Computed values

TS for inward diffusion of O into the stepped Rh(211) surface, 7 O adatoms per cell (9.9 per nm²), the least tightly bound one between its lowest-energy adsorbed and absorbed (up to 2.15 Å deep) states, the rest staying on the surface; rev-vdW-DF2 (remark: the saddle leads to a state with another adatom moved); O height above the topmost atoms of the clean surface -1.09 Å; nearest-neighbor O–Rh distance 1.96 Å; distance between O and its nearest O neighbour in the adsorbed layer 2.71 Å; Bader net atomic charge Q(O) -0.83 e
a-SiO₂ (normal density, bond-switching model), one Cl2 molecule, at one cell's bottleneck, in a ring of 7 Si and 7 O atoms, centred 1.94 Å from the nearest atom of the undisturbed glass, closest contact Cl to O 2.66 Å, at the transition state; r²SCAN+rVV10 (remark: the glass is a bond-switching model); harmonic vibrational frequency of the guest's highest mode with the glass atoms frozen 530 cm^-1; 2nd largest harmonic wavenumber of the guest species with the host immobilized 250 cm^-1; 3rd highest harmonic normal-mode frequency of the gas species with the glass network fixed 240 cm^-1; 4th highest harmonic frequency of the guest (host atoms fixed) 160 cm^-1; 5th highest harmonic frequency of the guest (host atoms fixed) 110 cm^-1
2H-AlN, Zr(Al)-Nᵢ complex, defect charge of -2; r2SCAN meta-GGA (remark: such values missed their lab check); initial-state N 1s core-level binding-energy shift relative to the perfect crystal, averaged over 2 atoms 3.4 Å from the defect center -1.44 eV
c-BN, substitutional vanadium impurity at the B site, total magnetization (μB): 0 for q = +2, 1 for q = +1; DD-r²SCAN (remark: such values missed their lab check); emission FWHM at 0 K for electron capture in charge state +2 0.64 eV
alpha-GaN, Li(Ga)-Mn(Ga) complex, charge -2, Cs symmetry, local vibrational mode: the 6th highest of 8, in a phonon gap; r2SCAN meta-GGA (remark: its lab check passed, but had no case like this); harmonic wavenumber 422 cm^-1; harmonic frequency with ⁶Li replacing ⁷Li at the defect's Li site 430 cm^-1
the aqueous cleavage of the Sn-O bond of Sn(OH)3-OSn(OH)3 (a cluster model of SnO2) by F⁻, 6 further explicit waters, etchant at 1 mol/L, a path on which the metal first binds the new group; ωB97M-V/C-PCM//B3LYP-D4 (remark: this method missed its lab check; includes the metal's uptake of water; the metal may hold too few waters; forms with a further bridge, which can be much lower, were left out); first transition-state free energy referenced to the reactants at infinite separation (tin–fluorine bond formation, 25 °C) -101.9 kJ mol⁻¹; Gibbs free energy of the intermediate (bond intact, new non-water ligand on the metal) relative to the separated reactants at 25 °C -166.3 kJ mol⁻¹; Gibbs free energy of the product complex relative to the separated reactants at 25 °C -150.2 kJ mol⁻¹
the gas-phase protolysis SiF4 + PH3 → PH2SiF3 + HF; PW6B95-D3(BJ)//ωB97X-D3(BJ); ΔHr(T = 298 K) 126.7 kJ mol⁻¹
HBr/β-Si₃N₄(101̄0) (0.8 molecules nm⁻² adsorbed on the clean surface), surface unit cell of 1.32 nm²; r²SCAN+rVV10 (remark: a rebuilt layer, which a real surface needn't reach); mean QTAIM (Bader) atomic charge in the starting surface, surface Si subsequently bonded to 1 added Br 3.12 e; q_Si from Bader analysis, averaged over surface Si with 1 bonded added Br, after modification 3.13 e; starting mean length of the surviving Si–N back bonds at surface Si to which 1 added Br will be bonded 1.644 Å; average length of the unbroken Si–N back bonds after surface modification, for surface Si atoms with 1 added Br attached 1.720 Å
freestanding HfO₂ membrane with (010) faces and 6 cation layers, derived from the polar oIII polymorph (Pca2_1), polar axis c, 2×1 cell, bare, doped with 1 Si for Hf per 53 Å² cell, dopants in the outermost cation layer at the face with the higher vacuum level before doping; PBEsol on r²SCAN+rVV10 geometries (remark: not checked against measurements); solution energy with α-cristobalite consumed and monoclinic HfO₂ released -0.322 eV per Si; vacuum-level offset relative to its undoped value (high-E_vac face minus low-E_vac face, labelled prior to doping) -0.15 eV
rock-salt MgO, Al(Mg)-Ti(Mg) complex, charge +1, spin 1, about C2v symmetry, nucleus: O with 6 Mg at 2.10 Å, 4.71 Å from the atom with the most spin, mean of 2 alike; r²SCAN on HSE06 geometries (remark: in a test radical the isotropic part was over 25% off the all-electron value); isotropic ¹⁷O hyperfine constant A_iso -0.71 MHz; electron–nuclear dipolar coupling constant T for ¹⁷O (A∥ = A_iso + 2T) -0.13 MHz
Si vacancy with added 3 H near the interface of pseudomorphic Si0.5Ge0.5 on Si(001), 3.4 Å on the silicon side of interface no. 1; HISS (remark: one site in one model; not checked against measurements); total binding energy with respect to 3 isolated H atoms (positive = stable), with the charge state held at +1 9.54 eV; total binding energy with respect to 3 isolated H atoms (positive = stable), with the charge state held at 0 9.75 eV; energy released on binding 3 free H atoms, EF = E_VBM of Si₀.₅Ge₀.₅ 9.75 eV; E_bind (positive = bound) referenced to 3 H atoms in vacuum, EF = EC of Si₀.₅Ge₀.₅ 9.07 eV
gaseous NiH(iPr-amd), name: (N,N'-diisopropylacetamidinato)hydridonickel; ωB97M-V//ωB97X-D3(BJ) (remark: not checked against measurements); EA_vert 0.76 eV; adiabatic electron affinity 1.10 eV; VDE of the anion 1.26 eV
rhombohedral AlF₃, Se(F) center; HSE06 hybrid DFT (remark: the carriers may be the host's own; a charge may not be stable; not checked against measurements); most positive stable charge 5 e
amorphous In-Ga-Zn-O (In:Ga:Zn = 2:1:1), In atom (bonded to 6 O; 2.03 Å from the defect) at an O vacancy (charge +2; the missing O was bonded to 2 In and 1 Ga; nearest metals In at 2.0 Å, In at 2.3 Å, Ga at 2.5 Å, In at 3.1 Å and In at 3.4 Å); r2SCAN meta-GGA (remark: such values missed their lab check, which had only other elements; a learned potential made the glass; includes a lasting rearrangement of the glass); quadrupole coupling constant C_Q of ¹¹⁵In 289 MHz; ηQ 0.62
4H-SiC, S(C)-V(Si) complex, 4H polytype, charge +1, spin 3/2, on the hexagonal site of Si and the quasi-cubic site of C, about Cs symmetry, nucleus: C with 3 Si at 1.84 to 1.85 Å, with the most spin, mean of 3 alike; PBEsol on HSE06 geometries (remark: a state with opposed spins is lower; the ground state is unsure); A_iso(¹³C) 27.0 MHz; axial component b of the carbon-13 hyperfine tensor (A∥ = a + 2b) 18.7 MHz; ∫(ρ↑ − ρ↓) dV over the atom's Voronoi cell 0.661 electrons
ferroelectric LiNbO₃, Re(Nb) center; r2SCAN meta-GGA (remark: the spin is unsure); m_loc(Re), q = -1, PAW-sphere projection 2.23 μB
a bilayer of GaSe-type GaInTe2 (Te-In-Ga-Te from the bottom) on GaSe-type GaInTe2 (Te-Ga-In-Te from the bottom) with its upper layer shifted 7/12 of the cell's long diagonal from AbbA AccA stacking, sites lettered from the bottom, anions in capitals, AbbA BaaB is at 1/3; r²SCAN+rVV10 (remark: not checked against measurements); E_rel vs. AbbA BaaB stacking 14.27 meV per unit cell; spacing of the atomic planes bounding the van der Waals gap 3.516 Å
S-covered ZrN(100) at a coverage of 19.1 S atoms/nm², starting from the clean surface, surface unit cell of 0.84 nm²; rev-vdW-DF2//r²SCAN+rVV10 (remark: a rebuilt layer, which a real surface needn't reach; the slab may be too thin); work function Φ 6.17 eV; Δφ vs. the unmodified surface 3.44 eV
interstitial Co in amorphous Nb₂O₅, ensemble mean over amorphous models, lowest-energy site in each; HSE06 on r²SCAN geometries (remark: not checked against measurements; a learned potential made the glass); trap level Et − Ev (3+/2+) 1.50 eV
amorphous Ta2O5 between TiN(001) electrodes with 5.2 more O per nm², N atom (bonded to 4 Ti at 2.08 to 2.17 Å and 1 Al at 2.09 Å; bonded to the added Al; in the electrode's outer plane) at Al on Ti's site (0.3 Å outside the electrode's outer plane) in a stack; r2SCAN meta-GGA (remark: one small model of the interface); ground-state Bader charge of N -1.79 e
Ru2Al3 (I4/mmm), B trapped at a vacancy of Ru, B next to 4 Ru and 1 Al, one Al atom moved from its own site to a site of Ru, including the vacancy's formation, B taken from B2H6 with release of H2, removed Ru referred to the pure element; RPBE on rescaled r²SCAN geometries (remark: not checked against measurements); E_sol (no ZPE) 2.30 eV; energy of solution corrected for zero-point vibrations using r2SCAN frequencies 1.97 eV
near-interfacial Cl_i defect in an a-HfO₂/a-InGaZn₄O₇ stack, 3.2 Å into the amorphous InGaZn4O7 from interface 2, bonded to 3 Hf + 1 In + 1 Zn at charge +3, bonded to 2 Zn at charge -1; r2SCAN meta-GGA (remark: one site in one model; includes a wider rearrangement of the stack; involves a charge at which the stack's own anions bond to each other; not converged with the cell's size; its depth differs with its charge; the same calculation in HSE06 missed its lab check); effective correlation energy U_eff at charge state +1 0.63 eV
Y-O bond breaking by H₃PO₄(aq) in Y₂O₃ modeled as an YF₂(H₂O)-OY(OH)₂(H₂O) cluster, with 3 extra explicit water molecules and 1 M etchant, route where the new group first attaches to the metal; ωB97M-V/SMD//B3LYP-D4 (remark: this method missed its lab check; includes the metal's uptake of water; the metal may hold too few waters; forms with a further bridge, which can be much lower, were left out); ΔG of the reactant complex vs. separated reactants (25 °C) -142.8 kJ mol⁻¹; first transition-state free energy referenced to the reactants at infinite separation (yttrium–oxygen bond formation, 25 °C) -138.9 kJ mol⁻¹; relative Gibbs energy of intermediate 1 (bond intact, new group other than H2O on the metal center, 25 °C, separated reactants = 0) -181.3 kJ mol⁻¹; Gibbs free energy of TS2 (Y–O bond formation) relative to the separated reactants at 25 °C -166.9 kJ mol⁻¹; ΔG(IM2) relative to isolated reactants (bond unbroken, new metal-bound group other than H₂O, T = 25 °C) -188.2 kJ mol⁻¹; Gibbs free energy of the product complex relative to the separated reactants at 25 °C -146.2 kJ mol⁻¹
GaAs (F4̄3m, No. 216), B-on-Ga substitution at the As-core perfect 60° dislocation, Burgers vector 1/2⟨110⟩, line along ⟨110⟩, glide plane (111), core structure: glide set, with a 5/7 ring and a single period, one defect per 16.0 Å of line; r2SCAN meta-GGA; nearest-neighbour distance of B in the bulk, charge state 0 2.17 Å; Löwdin partial charge of B in the bulk for the 0 charge state -0.37 e; ΔV_rel (bulk, q = 0) -21.4 Å³
PtF₆ + HI → PtF₅I + HF protolysis transition state in the gas phase, triplet pathway, step 2 of 2; ωB97X-D3(BJ); net spin population on the first reactant fragment 0.48
IrAl (Pm3̄m, No. 221), argon trapped by the aluminum vacancy, Ar coordinated by 8 Ir and 6 Al; r2SCAN meta-GGA (remark: the real crystal is probably full of vacancies, unlike this ideal one); d_min(Ar-Ir) 2.74 Å; d_min(Ar-Al) 2.99 Å; Ar offset from the closest perfect-lattice Al position (a vacancy) 0.00 Å
pristine p(2×2)-reconstructed Si(100) with buckled dimers, Cl atom (bonded to Si of the surface; one of 2 alike) of reacted WCl5 (split into Cl3W (on Si) and 2 × Cl (on Si)), 0.85 nm⁻² coverage; r²SCAN on r²SCAN+rVV10 geometries (remark: other products may be lower); ground-state Bader charge of Cl -0.76 e; Bader charge on Cl in the core-hole state, including the charge of the hole -0.02 e; number of electrons gained by the adsorbate on core-hole formation from Bader analysis, which overestimates the charge transfer 0.15; highest minus lowest initial-state Cl 2p3/2 core-level shift (CLS) among like atoms 0.08 eV
Zr-O bond breaking by OH⁻(aq) in ZrO₂ modeled as a Zr(OH)₃-OZr(OH)₃ cluster, 4 additional explicit water molecules, 1 M etchant, hydrolysis; ωB97M-V/SMD//B3LYP-D4 (remark: this method missed its lab check; includes the metal's uptake of water; the metal may hold too few waters; forms with a further bridge, which can be much lower, were left out); ΔG of the reactant complex vs. separated reactants (25 °C) -125.4 kJ mol⁻¹; relative Gibbs free energy of the Zr–O cleavage TS at 25 °C (separated reactants = 0) -79.6 kJ mol⁻¹; Gibbs free energy of the product complex relative to the separated reactants at 25 °C -108.9 kJ mol⁻¹
Ga-Zn-O in the amorphous phase (Ga:Zn at. ratio 1:2), Zn atom (bonded to 4 O; to 5 O without the defect; 2.16 Å from the defect) at an O vacancy (charge 0; the missing O was bonded to 1 Ga and 3 Zn; nearest metals Zn at 1.5 Å, Ga at 1.7 Å, Zn at 2.2 Å, Zn at 2.2 Å and Zn at 3.3 Å); r2SCAN meta-GGA (remark: such values missed their lab check; a learned potential made the glass); zinc-67 quadrupolar coupling C_Q 24.3 MHz; ηQ 0.22
TiSi (Pnma, No. 62), Ti randomly substituted for Si, 6% of Si sites or 3.1 defects per 100 total sites, initial magnetic moments parallel; GGA-PBEsol (remark: relaxed without spin); magnetic moment magnitude averaged over atoms 0.00 μB; largest local magnetic moment magnitude 0.09 μB
Si(001)–SiO₂ interface model 2, Si atom (bonded to 3 O at 1.61 to 1.65 Å and 1 Si at 2.49 Å; 1.2 Å from the defect's centre; 5.6 Å into the amorphous SiO2 from the other interface) at an O vacancy (charge 0; 5.2 Å into the amorphous SiO2 from the interface) in a stack; HSE06 ΔSCF (remark: atoms' shifts narrowly missed their lab check; one small model of the interface; the frozen core made Si's shifts 12% too large in test molecules); change in the same atom's Si 2p binding energy on introducing the defect -0.61 eV
IrSi (Pnma, No. 62), diffusion of interstitial Cl, [100] direction, where diffusivity is lowest; r²SCAN+rVV10 + harmonic transition-state theory on rescaled r²SCAN geometries and vibrations (remark: not checked against measurements; the small cell strains the interstitial, raising its energy; the small cell strains the saddle, raising its energy; most of the impurity would be trapped at vacancies, so a measured diffusivity would be lower); log₁₀ D (D in m²/s) at 100 °C -23.8; log₁₀ D (D in m²/s) at 400 °C -16.2; log₁₀ D (D in m²/s) at 800 °C -12.7; activation energy for diffusion from the Arrhenius slope at 400 °C 1.26 eV; base-10 logarithm of the Arrhenius prefactor for diffusion in m²/s at 400 °C -6.8